Crystal	Case	Functional	Remark	Φ_n (P pointing away from the interface) [eV]	Schottky barrier for electrons Φ_Bn (P toward the contact) [eV]	Hole Schottky barrier height with polarization pointing away from the interface [eV]	Hole Schottky barrier height with polarization pointing toward the interface [eV]
MFM capacitor at V = 0 (film: Pca21 Hf0.5Zr0.5O2 (001), both electrodes: Mo (110))	8 cation planes thick, ordered alloy, bcc Mo strained to fit the film, abrupt single-domain model, polarization counted from cubic fluorite, with Ti in place of all the outermost cations at its top interface, polarized away from the top interface	RPBE on r2SCAN+rVV10 geometries	the same calculation in HSE06 missed its lab check	1.15	1.34	3.01	2.82
a shorted capacitor of polar (Pca21) Hf0.5Zr0.5O2 (001) between W(110) electrodes	8 cation planes thick, ordered alloy, bcc W strained to fit the film, abrupt single-domain model, polarization counted from cubic fluorite, with 1/6 O added for each outermost cation at its top interface, polarized away from the top interface	PBEsol on r2SCAN+rVV10 geometries	the same calculation in HSE06 missed its lab check	1.36	1.61	2.69	2.43
capacitor at V = 0 (film: wurtzite Al0.67Sc0.33N (0001), both electrodes: TiN (111) with Ti termination)	8 cation planes thick, ordered alloy with zigzag chains of the rarer cation, at -2% biaxial strain, rock-salt TiN strained to fit the film, abrupt single-domain model	HSE06 band edges on the r2SCAN+rVV10 line-up	this method missed its lab check; the electrode is strained by up to 7.5%	1.24	2.44	3.37	2.17
SrRuO3/t-PbTiO3 (P4mm)/SrRuO3 (001) junction with SrO-terminated electrodes at zero bias (short circuit)	17 cation planes thick, ending in TiO2, cubic perovskite SrRuO3 strained to fit the film, abrupt single-domain model, with Zr in place of all the outermost cations at its top interface, polarized away from the top interface	r2SCAN+rVV10	the same calculation in HSE06 missed its lab check; sensitive to spin; carriers spilled into the film in r2SCAN+rVV10, so barriers and fields reflect a pinned band edge, not the interface	0.99	-0.36	0.99	2.34
short-circuited TaC(111)/Hf0.5Zr0.5O2(001)/TaC(111) capacitor with a polar Pca2_1 film and Ta-terminated electrodes	ordered alloy, 8 cation layers thick, TaC (NaCl structure) strained to the film's in-plane lattice, single-domain state, abrupt interfaces, polarization zero at cubic fluorite	LDA on r2SCAN+rVV10 geometries	the same calculation in HSE06 missed its lab check	0.85	1.39	3.16	2.63
zero-bias (short-circuit) FE-HfO2(001) (Pca2_1) capacitor with two LaO-terminated LaNiO3(001) contacts	8 cation planes thick, cubic perovskite LaNiO3 strained to fit the film, abrupt single-domain model, polarization counted from cubic fluorite	PBEsol on r2SCAN+rVV10 geometries	the same calculation in HSE06 missed its lab check; the electrode is strained by up to 6.6%; an electrode reconstructed	3.01	2.73	1.33	1.61
a shorted capacitor of wurtzite GaN (0001) between Ti-ended TiB2(0001) electrodes	8 cation planes thick, AlB2-type TiB2 strained to fit the film, abrupt single-domain model	PBEsol with a finer k-mesh on r2SCAN+rVV10 geometries	the same calculation in HSE06 missed its lab check; the electrode is strained by up to 5.2%; carriers spilled into the film in r2SCAN+rVV10, so barriers and fields reflect a pinned band edge, not the interface; in GaN, electron barriers came out too high and hole barriers too low	-0.17	0.71	2.06	1.18
short-circuited Ni(111)/wurtzite AlN(0001)/Ni(111) capacitor	t_FE = 8 cation layers, Ni (FCC) strained to match the FE, single domain, abrupt metal/FE interfaces	LDA on r2SCAN+rVV10 geometries	the same calculation in HSE06 missed its lab check	2.56	2.76	1.77	1.57
short-circuited Ti(0001)/wurtzite AlN(0001)/Ti(0001) capacitor	8 cation planes thick, hcp Ti strained to fit the film, single domain	PBEsol on r2SCAN+rVV10 geometries	the same calculation in HSE06 missed its lab check; the electrode is strained by up to 5.9%; an interface reacted	1.70	2.67	2.55	1.58
MFM capacitor at 0 V (ferroelectric: tetragonal P4mm PbTiO3 (001), both electrodes: Pt (001))	17 cation planes thick, ending in PbO, fcc Pt strained to fit the film, abrupt single-domain model, with Sr in place of all the outermost cations at its top interface, polarized away from the top interface	PBEsol with a finer k-mesh on r2SCAN+rVV10 geometries	the same calculation in HSE06 missed its lab check	1.36	0.76	0.32	0.91
a shorted capacitor of wurtzite GaN (0001) between Ti(0001) electrodes	8 cation planes thick, hcp Ti strained to fit the film, single domain	PBEsol on r2SCAN+rVV10 geometries	the same calculation in HSE06 missed its lab check; an electrode reconstructed; an interface reacted; carriers spilled into the film in r2SCAN+rVV10, so barriers and fields reflect a pinned band edge, not the interface; in GaN, electron barriers came out too high and hole barriers too low	-0.18	0.99	2.06	0.89
SrRuO3/t-BaTiO3 (P4mm)/SrRuO3 (001) junction with SrO-terminated electrodes at zero bias (short circuit)	9 cation planes thick, ending in TiO2, cubic perovskite SrRuO3 strained to fit the film, abrupt single-domain model, polarity named as it started	PBEsol on r2SCAN+rVV10 geometries	the same calculation in HSE06 missed its lab check; the film is so thin that its interfaces distort its middle; the film lost most of its polarization as it relaxed	0.54	0.46	1.23	1.31
MFM capacitor at V = 0 (film: Pca21 ZrO2 (001), both electrodes: Mo (110))	8 cation monolayers, bcc molybdenum epitaxially strained to the film, atomically sharp interfaces, single domain, P measured from cubic fluorite	TASK on r2SCAN+rVV10 geometries	the same calculation in HSE06 missed its lab check	1.76	1.57	3.36	3.55
MFM capacitor at 0 V (ferroelectric: tetragonal P4mm BaTiO3 (001), both electrodes: Ir (001))	16 cation planes thick, ending in TiO2 below and BaO above, fcc Ir strained to fit the film, abrupt single-domain model, polarized toward the top interface	HSE06 band edges on the r2SCAN+rVV10 line-up	this method missed its lab check	0.84	1.38	2.51	1.97
a shorted capacitor of wurtzite Zn0.67Mg0.33O (0001) between Nb-ended NbN(111) electrodes	8 cation planes thick, ordered alloy with zigzag chains of the rarer cation, rock-salt NbN strained to fit the film, single domain	PBEsol on r2SCAN+rVV10 geometries	the same calculation in HSE06 missed its lab check; an interface reacted; carriers spilled into the film in r2SCAN+rVV10, so barriers and fields reflect a pinned band edge, not the interface	-0.22	-0.88	1.87	2.52
MFM capacitor at V = 0 (film: Pca21 ZrO2 (001), both electrodes: Ti (0001))	8 cation layers, hexagonal close-packed Ti strained into lattice match with the film, sharp-interface monodomain model, P relative to Fm-3m fluorite	PBEsol on r2SCAN+rVV10 geometries	the same calculation in HSE06 missed its lab check; the film became distorted at an interface	0.56	0.51	3.27	3.32
MFM capacitor at V = 0 (film: Pca21 HfO2 (001), both electrodes: V (110))	8 cation monolayers, bcc vanadium epitaxially strained to the film, atomically sharp interfaces, single domain, P measured from cubic fluorite	HSE06 band edges on the r2SCAN+rVV10 line-up	this method missed its lab check	1.79	1.41	4.33	4.71
MFM capacitor at V = 0 (film: Pca21 ZrO2 (111), both electrodes: Ru (0001))	6 cation layers, hexagonal close-packed Ru strained into lattice match with the film, sharp-interface monodomain model, P relative to Fm-3m fluorite	LDA on r2SCAN+rVV10 geometries	the same calculation in HSE06 missed its lab check	1.34	1.53	2.44	2.24
t-KNbO3(001) (space group P4mm) between Ir-terminated IrAl(001) electrodes in short circuit	abrupt interfaces, CsCl-type IrAl strained to match a single-domain, NbO2-terminated film of 17 cation planes	PBEsol with a finer k-mesh on r2SCAN+rVV10 geometries	the same calculation in HSE06 missed its lab check; the electrode is strained by up to 6.1%; sensitive to the k-mesh; carriers spilled into the film in r2SCAN+rVV10, so barriers and fields reflect a pinned band edge, not the interface	0.07	-0.39	1.48	1.94
(001)-oriented ferroelectric PbTiO3 film (P4mm) sandwiched between short-circuited TiN(001) electrodes	17 cation planes thick, ending in TiO2, rock-salt TiN strained to fit the film, abrupt single-domain model	HSE06 band edges on the r2SCAN+rVV10 line-up	this method missed its lab check; the electrode is strained by up to 8.1%; sensitive to the k-mesh; carriers spilled into the film in r2SCAN+rVV10, so barriers and fields reflect a pinned band edge, not the interface	0.45	0.06	2.39	2.78
short-circuited Ir(111)/wurtzite Al0.67Sc0.33N(0001)/Ir(111) capacitor	8 cation monolayers, chemically ordered with zigzag rows of the minor cation, single-domain state, abrupt contacts to fcc Ir strained onto the film	RPBE on r2SCAN+rVV10 geometries	the same calculation in HSE06 missed its lab check	1.37	1.79	1.61	1.18
a shorted capacitor of polar (Pca21) ZrO2 (001) between N-ended WN(0001) electrodes	8 cation planes thick, NiAs-type WN strained to fit the film, abrupt single-domain model, polarization counted from cubic fluorite	RPBE on r2SCAN+rVV10 geometries	the same calculation in HSE06 missed its lab check; the electrode is strained by up to 6.8%; an electrode reconstructed	1.10	2.67	2.88	1.31
a shorted capacitor of wurtzite AlN (0001) between Hf-ended HfN(111) electrodes	8 cation planes thick, rock-salt HfN strained to fit the film, abrupt single-domain model	PBEsol with a finer k-mesh on r2SCAN+rVV10 geometries	the same calculation in HSE06 missed its lab check	0.39	1.88	3.87	2.38
short-circuited Cu(110)/wurtzite AlN(0001)/Cu(110) capacitor	t_FE = 8 cation layers, Cu (FCC) strained to match the FE, single domain, abrupt metal/FE interfaces	LDA on r2SCAN+rVV10 geometries	the same calculation in HSE06 missed its lab check	3.33	2.19	0.95	2.09
short-circuited Pt(111)/wurtzite Al0.67Sc0.33N(0001)/Pt(111) capacitor	8 cation planes thick, ordered alloy with zigzag chains of the rarer cation, at +2% biaxial strain, fcc Pt strained to fit the film, abrupt single-domain model	PBEsol on r2SCAN+rVV10 geometries	the same calculation in HSE06 missed its lab check	1.30	1.40	1.00	0.91
shorted MIM capacitor with a wurtzite AlN(0001) layer and SrIrO3(001) electrodes (IrO2 termination)	8 cation planes thick, cubic perovskite SrIrO3 strained to fit the film, single domain	PBEsol on r2SCAN+rVV10 geometries	the same calculation in HSE06 missed its lab check; an electrode reconstructed; an interface reacted	2.85	2.40	1.35	1.81
a shorted capacitor of polar (Pca21) Hf0.5Zr0.5O2 (111) between Cu(111) electrodes	6 cation planes thick, ordered alloy, fcc Cu strained to fit the film, abrupt single-domain model, polarization counted from cubic fluorite	RPBE on r2SCAN+rVV10 geometries	the same calculation in HSE06 missed its lab check; the electrode is strained by up to 5.7%	1.49	1.37	2.66	2.77
MFM capacitor at V = 0 (film: Pca21 Hf0.5Zr0.5O2 (001), both electrodes: V (110))	monodomain ferroelectric 8 cation layers thick, bcc V strained to be commensurate with it, ordered cation sublattice, sharp interfaces, zero of polarization at cubic fluorite	r2SCAN+rVV10	the same calculation in HSE06 missed its lab check	1.08	0.56	3.52	4.04
MFM capacitor at V = 0 (film: Pca21 Hf0.5Zr0.5O2 (111), both electrodes: Ru (0001))	6 cation planes thick, ordered alloy, hcp Ru strained to fit the film, abrupt single-domain model, polarization counted from cubic fluorite, with Ta in place of all the outermost cations and 1/2 O added for each outermost cation at its top interface, polarized toward the top interface	LDA on r2SCAN+rVV10 geometries	the same calculation in HSE06 missed its lab check; the film became distorted at an interface	1.41	1.08	2.54	2.88
short-circuited Re(0001)/wurtzite AlN(0001)/Re(0001) capacitor	8 cation planes thick, hcp Re strained to fit the film, abrupt single-domain model	self-consistent HSE06 on r2SCAN+rVV10 geometries	the same calculation in HSE06 missed its lab check; a hybrid is unreliable in the metal	2.92	3.07	2.76	2.61
Pca2_1 ZrO2(001) ferroelectric capacitor with NiAl(110) top and bottom electrodes in short circuit	single-domain film of 8 cation layers, sharp interfaces, NiAl (CsCl structure) strained to the film lattice, P relative to cubic fluorite	LDA on r2SCAN+rVV10 geometries	the same calculation in HSE06 missed its lab check; the electrode is strained by up to 7.8%; an electrode reconstructed	1.15	0.82	2.67	3.00
wurtzite Ga0.67Sc0.33N(0001) sandwiched between short-circuited N-terminated WN(0001) electrodes	8-cation-layer monodomain film, minority cations ordered in zigzag chains, sharp interfaces, NiAs-structure WN electrodes strained to the film lattice	PBEsol on r2SCAN+rVV10 geometries	the same calculation in HSE06 missed its lab check; an electrode reconstructed	2.55	2.11	0.45	0.90